DFT results

formula, system, theory, remark, result
beta-silicon carbide, "Ga substituting for Si, overall spin moment 1 μB when the defect charge is 0, 0 μB when it is -1", DD-r²SCAN, -, mass-weighted displacement ΔQ between the charge states (0/-1) 0.91 amu^½ Å; largest displacement of an atom between the charge states (0/-1) 0.08 Å
monoclinic hafnium dioxide, "Si substituting for Hf complexed with Si substituting for Hf, overall spin moment 0 μB when the defect charge is 0, 1 μB when it is -1", HSE, one charge is never the lowest (negative U), mass-weighted displacement ΔQ between the charge states (0/-1) 6.41 amu^½ Å; largest displacement of an atom between the charge states (0/-1) 0.78 Å
sapphire (aluminium oxide), "Ta interstitial defect, net magnetization 0 μB (q = +3), 1 μB (q = +2), metastable geometry for q = +2", DD-r²SCAN, one charge is never the lowest (negative U); it has rearranged away from the named sites, mass-weighted displacement ΔQ between the charge states (+3/+2) 1.39 amu^½ Å; largest displacement of an atom between the charge states (+3/+2) 0.10 Å